Calculated properties

harmonic transition-state theory on rev-vdW-DF2 predicts that breakdown of HCOOH already adsorbed on molybdenum (321) into HCO* and OH* (remark: this method missed its lab check on barriers) has a log10 of the forward rate constant in s⁻¹ at 200 °C of 10.8, a log10 of the forward rate constant in s⁻¹ at 300 °C of 11.1, a log10 of the forward rate constant in s⁻¹ at 400 °C of 11.4, a log10 k_b (s⁻¹ per site, unit coverages) at 300 °C of -5.6 and a log10 γ at 300 °C, γ = reaction probability per gas-surface collision of 0.0. RPBE//rev-vdW-DF2 gives atomic B adsorbed on Cu(111) (remark: the same calculation in rev-vdW-DF2 missed its lab check) a formation energy relative to BH3(g) and H2(g) of 1.16 eV.